DFT results

[r²SCAN] Co₃CuTaTi (space group #160), +1.6% [0001] uniaxial strain: mean density of states in a window of roughly ±0.2 eV centred on E_F = 1.198 states/eV per atom, strain energy = 3.225 meV atom⁻¹, axial stress under uniaxial loading (tensile positive) = 4.896 GPa
[r²SCAN] Cs2Rb2Mg4Sb3As (space group I4mm): Debye temperature derived from elastic moduli = 182.6 K